- BaAu11Zn (space group P-1), neutral Au vacancy (V_Au) (next to 11 Au, 1 Ba and 1 Zn), 26 atoms per supercell, pure elements as reference: PET-OMAD-S (machine-learned potential) formation enthalpy 0.37 eV
- Zn3SnSe4 (space group I-42m): DFT-r2SCAN average volume per atom 25.9 Å3/atom